Simulation summary

Within HISS, a near-interfacial (V_O + N) defect in the a-Al2O3/bixbyite In2O3(001) heterostructure (5.2 Å into the a-Al2O3 from interface 1) (remark: one site in one model; one charge is only metastable; includes a wider rearrangement of the stack; the same calculation in HSE06 missed its lab check) is found to have a charge-transition level (+2/+1) above the valence band edge of bixbyite In2O3 of 3.60 eV.